DFT results

ilmenite-type ZnSnO3 (space group R-3, rhombohedral), sodium-on-zinc substitution, 1 of 8 replaced; r²SCAN+D3(BJ)-ATM; net spin moment of the cell 0.994 μB; largest spin moment on one atom 0.051 μB